Calculated properties

Crystal, Case, Functional, Calculated least direct gap [eV]
rocksalt MnO, structure from r2SCAN with a Hubbard U correction, PBE0, 4.30